Simulation summary

We ran r2SCAN meta-GGA on ZnO (P63mc) (wurtzite-type, pure shear stress on (0001) along [1-100] added to a fixed isotropic tension of 2 GPa, cell otherwise relaxed, stress and strain taken from the prestressed state) and found that its bond distance r_Zn–O (bond with the largest elongation, shear strain 35%) is 2.089 Å, its bond distance r_Zn–O (bond with the largest elongation, shear strain 36.8%) is 2.118 Å and its bond distance r_Zn–O (bond with the largest elongation, shear strain 38.5%) is 2.162 Å.